Computed values

MACE-MPA-0 (machine-learned potential) run on MnNi2In (space group Fm-3m), on the lattice of MnCu2In finished: compression modulus = 89 GPa
DFT-PBE run on Ge9C (space group R3m, #160) finished: compression modulus = 66 GPa